* ZnCd5S5Se [P2]: PET-OMAD-S (machine-learned potential) bulk modulus 61 GPa
* YBO2Se [Cmc21], (100) surface, 5.6 Å film: DFT-LDA (remark: doubtful: it includes the strain energy of another functional's geometry) surface energy 0.47 J/m2
* 4Hc-TaSe2 [P63mc], Sn substituting for Se (site 1 of 4), 1 in 24: r2SCAN+SOC (remark: doubtful: it includes the strain energy of another functional's geometry) substitution energy 2.60 eV
* YMnCrSi₂ [I-4m2], Cᵢ⁰ center, 25-atom cell, μ_i = μ_i(pure element): DFT (r2SCAN) formation energy 1.30 eV
* CdHgZn₂S₄ [I-4], v(Cd)⁰ center, 32-atom cell, μ_i = μ_i(pure element): DFT-LDA (remark: doubtful: it includes the strain energy of another functional's geometry) formation energy 4.06 eV
* Y₂Sb [P4/nmm], (101) slab, 11.7 Å thick film: DFT-LDA (remark: doubtful: it includes the strain energy of another functional's geometry) surface energy 1.41 J/m2
* La4PtSeS2 [P2/m], P substituting for Se, 1 in 4: DFT (r2SCAN) density of states within about 0.4 eV of the Fermi level 0.659 states/eV per atom
* SrPd2InSn [P4/nmm], (100) surface, 4.7 Å film: DFT (PBEsol) surface energy 0.88 J/m2
* Pb₇S₃Se₄ [Cm], As(Se) center (site 1 of 4), site fraction 1/12: SG4 (remark: doubtful: it includes the strain energy of another functional's geometry) substitution energy 1.66 eV
* UCdO4 [Cmmm], (010) surface, 3.5 Å film: SOGGA electron affinity 4.38 eV
* W2N3 [P63/mmc], As substituting for N (3-fold site), 1 in 24: SG4 (remark: doubtful: it includes the strain energy of another functional's geometry) substitution energy -0.55 eV
* Nb2Co3Ag [Ama2], (010) surface, 12.4 Å film: hybrid DFT (HSE06) work function 3.80 eV
* Sc₆Au₅Ag, (010) slab, roughly 7 Å in thickness, corresponding to a {110} face of the cubic parent: DFT (PBEsol) work function 3.63 eV
* ZrGe₃, (001) slab, thickness of about 10 Å, with substitution of the outermost Zr by Hf: DFT-LDA work function 4.45 eV
* PtPdSi₂ [P2₁/m], (010) slab, 3.6 Å thick film: DFT-LDA (remark: doubtful: it includes the strain energy of another functional's geometry) surface energy 1.65 J/m2
* In₄Ga₂As₅Sb [P2], Al(In) center, site fraction 1/8: hybrid DFT (HSE06) (remark: doubtful: it includes the strain energy of another functional's geometry) substitution energy -0.43 eV
* Ba₃ScZr₂O₉ [P-3m1], Ca(Ba) center (site 2 of 2), site fraction 1/6: TM density of states within about 0.4 eV of the Fermi level 0.670 states/eV per atom
* U₂IrC₂ [I4/mmm], Ir(U)⁰ center, 25 atoms per supercell: DFT (PBEsol) density of states within about 0.4 eV of the Fermi level 1.470 states/eV per atom, spin polarisation near the Fermi level 29.11 %, net spin moment of the cell 5.495 μB, largest spin moment on one atom 0.573 μB
* Hf₂NbWC₄ [P-1], Mn(Nb) center, site fraction 1/4: hybrid DFT (HSE06) density of states within about 0.4 eV of the Fermi level 0.249 states/eV per atom, spin polarisation near the Fermi level 0.41 %, net spin moment of the cell 3.603 μB, largest spin moment on one atom 3.511 μB
* Pd₂Te₂SeS, Cl(Se) center in a sheet, site fraction 1/4: r2SCAN+D3(BJ) (remark: doubtful) work function 6.17 eV
* CoPt₅ [Amm2], Oᵢ⁰ center, 36-atom host supercell, Co-rich regime: DFT (PBEsol) formation energy 2.01 eV
* In₂PBi [I-42d], v(Bi)⁰ center, 32 atoms per supercell: DFT (r2SCAN) calculated gap between filled and empty levels 0.000 eV
* Pd2CuIn [P3m1], (11-20) surface, 8.7 Å film: hybrid DFT (HSE06) work function 4.10 eV
* TaCu2Al [P4mm], (110) surface, 9.9 Å film: DFT-LDA (remark: doubtful: it includes the strain energy of another functional's geometry) surface energy 2.24 J/m2